When C on O's site in AgCoO2 (space group P63/mmc) (site 4f at 1/3 2/3 0.16) is calculated with r2SCAN with HSE06 band edges (remark: further charges may be stable), the luminescence band width at 300 K for capture of a hole by the defect with charge -1 is 0.26 eV.
We ran HSE06 on a defect pair of magnesium on the aluminum site and an aluminum vacancy in wurtzite AlN (remark: Mg_Al–v_Al can rearrange into a lower defect; v_Al can rearrange into a lower defect) and found that its pair binding energy (E_F at midgap, positive means attraction) is -0.69 eV and its pair binding energy (neutral defects, positive means attraction) is 0.83 eV.
We ran r2SCAN+rVV10 with HSE06 band edges on a native tellurium interstitial in AgCaSbTe3 (space group P2_1/m, no. 11) and found that its number of unpaired spins in charge state +2 is 0.00, its number of unpaired spins in charge state +1 is 1, its number of unpaired spins in charge state 0 is 0.00 and its number of unpaired spins in charge state -2 is 0.00.
We ran DD-RSH-CAM on fluorine on the oxygen site in C3H12NNaO8P2 (space group P-1, no. 2) (Wyckoff site 2i, x = 0.36, y = 0.3, z = 0.97) and found that its (-/+) transition level above the valence band is 5.26 eV and its (-/+) transition level below the conduction band is 4.10 eV.
When TaSnSe4 (space group C2/m, no. 12) is calculated with r2SCAN+rVV10, the average volume per atom is 25.0 A^3/atom.
We ran r2SCAN with HSE06 band edges on strontium on the silver site in Cu2AgPS4 (space group I-42m, no. 121) (at the chemical potential limit most favorable to the defect) and found that its formation energy E_f of the defect with charge +1 for a Fermi level at the top of the valence band is 0.73 eV, its formation energy E_f of the defect with charge 0 for a Fermi level at the top of the valence band is 2.90 eV and its formation energy E_f of the defect with charge -1 for a Fermi level at the top of the valence band is 4.56 eV.
When the (001) surface plane of RuBi2O6 (space group C2/m, no. 12) (outermost layer Bi, subsurface O, from the bulk band edges) is calculated with HSE06, the conduction band minimum below the vacuum level is 4.21 eV.
When O vacancy in C12H6Li2O4 (space group P21/c) (site 4e at 0.1 0.67 0.57, in equilibrium with the phases into which the crystal would decompose) is calculated with r2SCAN+rVV10 with HSE06 band edges, the formation energy E_f of the defect with charge +2 for a Fermi level at the top of the valence band is 1.49 eV, the formation energy E_f of the defect with charge +1 for a Fermi level at the top of the valence band is 1.24 eV and the formation energy E_f of the defect with charge 0 for a Fermi level at the top of the valence band is 2.74 eV.